DFT results

Formula & System & Theory & Remark & Site-to-site standard deviation of the formation energy in charge state +1 [eV] \\
\hline
F_O in amorphous Ga-Zn oxide (Ga:Zn = 1:2) & E_F = E_C, with ½F2 and ½O2 as reference states & HSE06 (relaxed in HSE06) & a learned potential made the glass; not checked against measurements & 0.31 \\